Calculated properties

formula; space group; functional; theoretical band gap [eV]
orthorhombic ordered Mg0.75Cd0.25O; Pmmm; SCAN0; 4.6